Computed values

Calculations on Si on Hf's site next to Si on Hf's site in monoclinic HfO2 [P21/c] (charge +1, spin 1/2, about C1 symmetry, nucleus: O with 3 Hf at 2.07 to 2.17 Å and 1 O at 2.13 Å, 2.13 Å from the atom with the most spin) with DD-PBE0 on HSE06 geometries yield a ¹⁷O A_iso of -71.9 MHz, an anisotropic ¹⁷O hyperfine coupling constant b (A∥ = a + 2b) of -72.8 MHz, a ¹⁷O CQ of -6.12 MHz and an integrated spin magnetization in the atom's Voronoi volume of 0.444 electrons.

With PBEsol on HSE06 geometries, we obtain for a C-for-O substitution complexed with a La-for-Al substitution in alpha-alumina (charge -1, spin 1/2, about C1 symmetry, nucleus: O with 3 Al at 1.80 to 1.93 Å and 1 La at 2.19 Å, 4.26 Å from the atom with the most spin) a ¹⁷O A_iso of -7.68 MHz, an anisotropic ¹⁷O hyperfine coupling constant b (A∥ = a + 2b) of -3.08 MHz, a ¹⁷O CQ of 3.34 MHz and an integrated spin magnetization in the atom's Voronoi volume of 0.018 electrons.